DFT-r2SCAN gives Se substituting for Br (4-fold site) in RbBr2Cl (P-1) (1 in 12) (remark: doubtful) a computed maximum gap around the Fermi energy of 0.932 eV.

DFT-HSE06 gives a (001) slab of Hf5C4N (#87) (9.2 Å thick film) a density of states N(E) averaged over approximately EF ± 0.2 eV of 0.123 states/eV per atom.

DFT-HSE06 gives a neutral Cd vacancy (site 1 of 2) in PbCd2Se3 (#15) (simulation box of 36 atoms) a computed maximum gap around the Fermi energy of 0.557 eV and a computed highest occupied to lowest unoccupied eigenvalue gap of 0.000 eV.

AM05 gives a neutral Te vacancy (site 5 of 6) in Mg3Cd2HgTe6 (#8) (simulation box of 36 atoms) a computed maximum gap around the Fermi energy of 1.324 eV and a computed highest occupied to lowest unoccupied eigenvalue gap of 1.324 eV.

HSE03 gives a (100) slab of InBi3Te4 (#139) (6.4 Å thick film) a work function φ of 3.78 eV.

DFT-r2SCAN predicts that Sc4Ir2In (#12) has a mean atomic volume of 20.0 Å³ per atom.

PET-OMat-S (machine-learned potential) predicts that NiCuIn4 (#123) has a formation energy per atom of -0.08 eV per atom.

DFT-PBEsol predicts that a neutral S vacancy (3-fold site) in La4MnOS6 (#186) (simulation box of 24 atoms) (remark: not the ground state) has a computed highest occupied to lowest unoccupied eigenvalue gap of 0.000 eV.

DFT-PBEsol gives neutral Se on the Bi site in MnBi2Se4 (#141) (28-atom supercell, referenced to the pure elements) an E_form of 2.00 eV.

r2SCAN+D3(BJ) gives Ba substituting for Y (site 2 of 2) in CaY2ZrO6 (R3) (1 in 8) a cell spin magnetic moment of 1 μB and a largest atomic spin magnetic moment of 0.128 μB.

TASK predicts that a neutral As vacancy in KCaAs (#129) (simulation box of 24 atoms) has a cell spin magnetic moment of 1 μB and a largest atomic spin magnetic moment of 0.042 μB.

rVV10 gives a two-dimensional crystal of In3Ga3S2Te4 (#8) (3-layer slab) a conduction band minimum below the vacuum level of 4.58 eV.

DFT-PBEsol gives a (010) slab of ScZr2P (#63) (10.4 Å thick film) a work function φ of 3.80 eV.

SOGGA gives Pd incorporated on the Ni sublattice in W2RuNi (#123) (1 out of 8) a density of states N(E) averaged over approximately EF ± 0.4 eV of 0.594 states/eV per atom.

DFT-HSE06 gives CuInTe2 (#122) a computed maximum gap around the Fermi energy of 0.978 eV and a computed highest occupied to lowest unoccupied eigenvalue gap of 0.978 eV. Experiment gives it a band gap of 0.95 eV (chalcopyrite, 298 K).

HSE06+D3(BJ) predicts that BeSe8 (#1) (close dopant pair) has a computed maximum gap around the Fermi energy of 0.407 eV and a computed highest occupied to lowest unoccupied eigenvalue gap of 0.212 eV.

BEEF-vdW predicts that a (100) slab of HfB (#63) (10.5 Å thick film) (remark: doubtful: it includes the strain energy of another functional's geometry) has an E_surf of 3.01 J m-2.

TASK gives a (110) film of RaTe (about 13 Å thick, with Ba for the outermost Ra) a conduction band minimum below the vacuum level of 1.33 eV.

r2SCAN+rVV10 gives Ba6PtNi (#163) a density of states N(E) averaged over approximately EF ± 0.4 eV of 0.831 states/eV per atom.

DFT-HSE06 predicts that CsCNSe (#62) has a mean atomic volume of 29.6 Å³ per atom.

DFT-HSE06 gives V4AgTe8 (F-43m) a magnetic moment of 0.54 μB/atom.

BLYP gives TaMoGe2Si2 (Amm2) a computed band gap Eg of 0.00 eV.

BEEF-vdW predicts that CrIn2S4 (#74) has a density of states N(E) averaged over approximately EF ± 0.4 eV of 0.302 states/eV per atom, a spin polarisation near the Fermi level of -1.17 % and a largest atomic spin magnetic moment of 3.005 μB.

HSE03 gives the (100) surface of RbBa2TaO5 (Immm) (8.1 Å film) a computed minimum direct band gap of 3.226 eV.